Computed values

r2SCAN predicts that Au5ZnIn (space group Cmcm, #63) has an electronic density of states N(E_F) with SO coupling of 0.26 per eV per atom.

r2SCAN gives Ti5Pt4Au (space group P4/mmm, #123) an electronic density of states N(E_F) with SO coupling of 0.64 per eV per atom.

r2SCAN predicts that Hf3FeGa3 (space group C2/m, #12) has an electronic density of states N(E_F) with SO coupling of 0.44 per eV per atom.

r2SCAN gives Ta2MoFe (space group Fm-3m, #225) an electronic density of states N(E_F) with SO coupling of 0.38 per eV per atom.

r2SCAN predicts that Ta4CrMn3 (space group P4/mmm, #123) has an electronic density of states N(E_F) with SO coupling of 0.34 per eV per atom and an atomization energy per atom with SOC of 5.50 eV atom⁻¹.

r2SCAN gives Ta2W5Mo (space group Pbam, #55) an electronic density of states N(E_F) with SO coupling of 0.36 per eV per atom.

r2SCAN predicts that YRhPt2Ge2 (space group P-3m1, #164) has an electronic density of states N(E_F) with SO coupling of 0.41 per eV per atom.

r2SCAN predicts that Na3Mn2HfS6 (space group C2/m) has an electronic density of states N(E_F) with SO coupling of 0.26 per eV per atom and an atomization energy per atom with SOC of 4.18 eV atom⁻¹.

r2SCAN gives Cu3Au3Ga2 (space group R32, #155) an electronic density of states N(E_F) with SO coupling of 0.25 per eV per atom.

r2SCAN gives MnIrZn2 (space group P4/mmm, #123) an electronic density of states N(E_F) with SO coupling of 0.45 per eV per atom and an atomization energy per atom with SOC of 3.42 eV atom⁻¹.

r2SCAN predicts that Rh2TaAl (space group I4/mmm) has an electronic density of states N(E_F) with SO coupling of 0.27 per eV per atom and an atomization energy per atom with SOC of 6.23 eV atom⁻¹.

r2SCAN gives NiPtCu6 (space group P4/mmm, #123) an electronic density of states N(E_F) with SO coupling of 0.49 per eV per atom and an atomization energy per atom with SOC of 4.19 eV atom⁻¹.

r2SCAN gives Na2HfReO6 (space group I4/m) an electronic density of states N(E_F) with SO coupling of 0.24 per eV per atom.

r2SCAN predicts that TaMoIr6 (space group P4/mmm, #123) has an electronic density of states N(E_F) with SO coupling of 0.48 per eV per atom.

r2SCAN predicts that IrCu5Ga2 (space group Pbam, #55) has an electronic density of states N(E_F) with SO coupling of 0.30 per eV per atom.

r2SCAN predicts that Y3Mg3IrCuAg (space group P-6, #174) has an electronic density of states N(E_F) with SO coupling of 0.84 per eV per atom.